Computed values

## freestanding Hf0.5Zr0.5O2 membrane with (011) faces and 4 cation layers, derived from the polar oIII polymorph (Pca2_1), polar c axis, alternating Hf/Zr planes, 1 × (F⁻ added to the positive face, O → F on the negative face) per 37 Å² surface cell
r2SCAN+rVV10 results
remark: not checked against measurements; the k-mesh can miss a band edge
χ (bulk CBM, P⁺ surface): 3.98 eV
bulk-referenced electron affinity (negative polarization face): 2.11 eV